HSEsol run on In₄AlP₄Sb in Imm2, at 4 gigapascals finished: calculated smallest direct gap = 1.197 eV, median energy of the optical transitions = 4.758 eV
rev-vdW-DF2 run on HfTaS2Se2 in C2/m, -2.25% biaxial strain in the (100) plane, other dimensions held finished: density of states within about 0.2 eV of the Fermi level = 0.339 states/eV per atom, energy relative to the unstrained cell = 12.69 meV/atom, mean in-plane stress, positive in tension = -4.194 GPa
r²SCAN run on Ta₄Sb₂AsP in P3̄m1 finished: density of states within about 0.2 eV of the Fermi level = 0.507 states/eV per atom, shear modulus (Hill average) = 36.90 GPa, Young's modulus (Hill average) = 102.1 GPa, elastic constant C11 = 159.3 GPa, elastic constant C12 = 135.3 GPa, elastic constant C13 = 136.2 GPa
HSE run on LuTaO₄ in Cmc2₁, uniaxial strain ∥ [001]: +3%, transverse dimensions constant finished: calculated smallest direct gap = 5.357 eV
MS0 run on Mg₂STe in Fdd2 finished: calculated band gap = 3.36 eV
r²SCAN run on YNi₄B in P6/mmm, (0001)-plane biaxial strain: +0.5% finished: strain normal to the (0001) plane = -0.327 %
r²SCAN run on In₃Al₂BP₆ in P3m1 finished: volume = 21.6 Å³ per atom
HSE06+D3 run on BiSb₅Se₆Te₃ in P3m1 finished: calculated smallest direct gap = 0.920 eV
LAK run on Mn5Ir in Amm2 finished: density of states within about 0.2 eV of the Fermi level = 1.108 states/eV per atom
GGA-PBEsol run on chalcopyrite CdGeAs₂, under biaxial strain of -3.6% in the (100) plane, other dimensions fixed finished: energy relative to the unstrained cell = 29.84 meV/atom, mean in-plane stress, positive in tension = -5.648 GPa
revTPSS run on SrAgO2 in Cmmm finished: density of states within about 0.2 eV of the Fermi level = 0.177 states/eV per atom
r2SCAN+rVV10 run on RbKSrCr2O8 in R3m, +1.5% biaxial strain in the (0001) plane finished: volume = 15.4 Å³ per atom
HISS run on Zn₃BeN₂O in P4/mmm finished: lowest optical phonon at the zone centre (negative if imaginary) = 100.5 cm⁻¹
HSE06+BSE run on 3R-AgAlO₂, +0.75% uniaxial strain parallel to [112̄0] finished: binding energy of the lowest direct exciton = 0.413 eV, energy of the lowest bright exciton = 3.919 eV, onset of strong absorption (10 per μm) = 3.695 eV, reflectance at 589 nm = 17.87 %, refractive index at 589 nm = 2.465
MS-B86bl run on MgZnSe₂ in I4̄2d finished: volume = 25.1 Å³ per atom
PET-MAD-S 1.6 (machine-learned potential) run on Y4BSeS2 in Imma, Imma order with 62% unlike pairs finished: volume = 21.7 Å³ per atom